amorphous In-Zn oxide (In:Zn = 1:5), Zn atom (bonded to 4 O at 1.96 to 2.20 Å), defect-free, quenched sample 3 by r2SCAN (remark: such values missed their lab check; a learned potential made the glass) → zinc-67 quadrupolar coupling C_Q 30.4 MHz, asymmetry parameter η of the electric field gradient tensor 0.51
In-Zn-O in the amorphous phase (In:Zn at. ratio 1:2), Zn atom (bonded to 4 O; 2.46 Å from the defect) at an O vacancy holding two H (charge +2; as one H on metal and a hydroxyl; the missing O was bonded to 2 In and 1 Zn; nearest metals Zn at 1.9 Å, In at 2.0 Å, In at 2.0 Å, In at 3.2 Å and Zn at 3.9 Å) by HSE06 on r2SCAN geometries (remark: such values missed their lab check; a learned potential made the glass) → zinc-67 quadrupolar coupling C_Q -23.4 MHz